Computed values

DFT-r2SCAN run on AlN finished: single-crystal elastic constant C33 = 387.1 GPa, single-crystal elastic constant C44 = 124.0 GPa; vs experiment: C33 = 398 GPa (wurtzite), C44 = 124 GPa (wurtzite)
MACE-MPA-0 (machine-learned potential) run on trigonal Cd5HgTe6 in P3m1, No. 156 finished: lowest optical phonon frequency at Γ (imaginary shown as negative) = 16.39 cm⁻¹